Q: What does HSE06 on r2SCAN geometries give for an O atom (bonded to 1 In, 1 Ga and 1 Zn; 3.40 Å from the defect) at an O vacancy (charge 0; the missing O was bonded to 1 Ga and 2 Zn; nearest metals Ga at 1.4 Å, Zn at 1.8 Å, Zn at 1.9 Å, Ga at 2.9 Å and Ga at 3.0 Å) in melt-quenched amorphous InGaZnO4 (quench rate 3 K/ps) (remark: such values missed their lab check; a learned potential made the glass)?
A: The electric quadrupole coupling constant C_Q of the O-17 nucleus is -4.94 MHz.